1. Ba$_{2}$NbO$_{6}$Sb [Pmm2, no. 25]: MACE-MPA-0 (machine-learned potential) (remark: doubtful: it includes the strain energy of another functional's geometry) E$_{f}$ -2.54 eV/atom
2. AlGaLa$_{2}$Se$_{6}$ [P4/mmm, no. 123]: DFT-LDA (remark: doubtful: it includes the strain energy of another functional's geometry) E$_{f}$ -1.02 eV/atom
3. NiTi [I4/mmm, no. 139]: GGA-PBEsol E$_{f}$ -0.38 eV/atom; vs lab value: NiTi (phase not stated): formation enthalpy -15.9 kcal/mol (298 K)
4. B$_{2}$NSb [P$\bar{6}$m2, no. 187]: rev-vdW-DF2 E$_{f}$ 1.64 eV/atom
5. S$_{7}$SeW$_{4}$ [Pm, no. 6]: PET-OMAD-S+D3(BJ) (machine-learned potential) E$_{f}$ -0.97 eV/atom
6. F$_{6}$Fe$_{4}$O$_{6}$Zn$_{3}$ [I$\bar{4}$2m, no. 121]: PBE+U E$_{f}$ -1.76 eV/atom
7. Be$_{4}$CdS$_{3}$Se$_{2}$ [R3m, no. 160]: r²SCAN E$_{f}$ -0.94 eV/atom
8. OSiZr [P4/nmm, no. 129]: GGA-PBEsol E$_{f}$ -1.92 eV/atom